Computed values

crystal	system	functional	remark	electric quadrupole interaction constant C_Q(⁶⁷Zn) [MHz]
low-density non-crystalline InGaZnO4 (mass density 4.75 g/cm³)	Zn atom (bonded to 4 O; 3.67 Å from the defect) at interstitial H (charge +1; as a hydroxyl; nearest metals In at 2.6 Å, In at 2.6 Å, Zn at 3.7 Å, Zn at 3.7 Å and Zn at 3.8 Å)	LAK on r2SCAN geometries	such values missed their lab check; a learned potential made the glass	-16.3